Calculated properties

Crystal	Case	Method	Remark	Result
the gas-phase reaction GeH3Me → GeH2 + CH4	-	ωB97M-V//PBE0-D3(BJ)	this method missed its lab check	ΔH‡_298K for a single step 255.2 kJ/mol; ΔG‡ (298 K, 1 bar), one step 251 kJ/mol; ΔG‡ (500 K, 1 bar), one step 248 kJ/mol; ΔG‡ (700 K, 1 bar), one step 246 kJ/mol
gas-phase reaction SiCl3(CH2CH2CH3) + cyclo[NHSiH2NHSiH2] → SiCl2(CH2CH2CH3)(cyclo[NSiH2NHSiH2]) + HCl	second reactant: a molecular model of a silazane ring of two Si; surface modeled: silicon nitride	r2SCAN-D4//ωB97X-D3(BJ)	not checked against measurements; a structure keeps a stray imaginary mode; part of the path wasn't followed, so the barrier may be higher	H(TS) − H(separated reactants) at 298 K on the singlet (S = 0) surface 45.9 kJ/mol
the gas-phase reaction SeH(hmds) → Se + SiMe3(NHSiMe3)	hmds: bis(trimethylsilyl)amido	r2SCAN-D4//PBE0-D3(BJ)	not checked against measurements; the products need a change of spin	ΔH‡_298K for a single step 129.7 kJ/mol
the gas-phase reaction Te(OMe)2 + NH3 → Te(NH2)(OMe) + MeOH	-	CCSD(T)//PBE0-D3(BJ)	not checked against measurements; the barrier from the reactants' complex may be much higher	enthalpy of activation at 298 K (one step, relative to separated reactants) 73.9 kJ/mol
gas-phase reaction Nb(OtBu)5 → Nb(OH)(OtBu)4 + Me2C=CH2	-	ωB97M(2)//ωB97M-V	not checked against measurements	ΔH‡_298K for a single step 200.5 kJ/mol
gas-phase reaction Al(CH3)2Cp → Al(cyclo[CCHCHCHCH])(CH3) + CH4	-	CCSD(T)//PBE0-D3(BJ)	the same calculation in ωB97M-V missed its lab check on main-group barriers	activation enthalpy ΔH‡ at 298 K, one step 279.4 kJ/mol
gas-phase reaction GaMe2(nBu) → GaHMe2 + C4H8	C4H8: 1-butene	CCSD(T)//PBE0-D3(BJ)	the same calculation in ωB97M-V missed its lab check	ΔH‡_298K for a single step 135.9 kJ/mol
gas-phase reaction SiMe3(NHSiMe3) + NH3 → SiMe2(NH2)(NHSiMe3) + CH4	-	ωB97M-V//PBE0-D3(BJ)	not checked against measurements; the barrier from the reactants' complex may be much higher	enthalpy of activation at 298 K (one step, relative to separated reactants) 202.6 kJ/mol; Δ‡G (one step, 298 K, 1 bar, from separated reactants) 249 kJ/mol; Δ‡G (one step, 500 K, 1 bar, from separated reactants) 281 kJ/mol; Δ‡G (one step, 700 K, 1 bar, from separated reactants) 313 kJ/mol